formula  symmetry  functional  ΔEf [eV per atom]
C14H14N4O3  No. 2  r2SCAN+rVV10  -0.1
Ag5BiTe6  No. 12  r2SCAN+rVV10  -0.1
MnAg2Au  No. 139  DFT (r2SCAN)  -0.1
C9H9NO2S  No. 2  r2SCAN+rVV10  -0.2
C15 NpFe2  -  DFT (r2SCAN)  0.0
K2MnAuBr6  No. 87  r2SCAN+U+rVV10  -1.2
Hf8C2O  No. 12  DFT (r2SCAN)  -0.9
La2Pd4Al3Sn  No. 115  DFT (r2SCAN)  -0.9
Zr2TaMo  No. 99  DFT (r2SCAN)  0.0
Hg2TeO4  No. 15  r2SCAN+rVV10  -0.8
Ac3ZnGe  No. 12  DFT (r2SCAN)  -0.4
YAg2SbS4  No. 10  DFT (r2SCAN)  -0.9
BaW2O4(PO4)2  No. 14  DFT (r2SCAN)  -2.5
Sr2CrO4  No. 62  r2SCAN+U  -2.8
Pb2OBrF  No. 67  DFT (r2SCAN)  -1.7
ordered CuIn1.5Ga0.5  No. 115  DFT (r2SCAN)  -0.1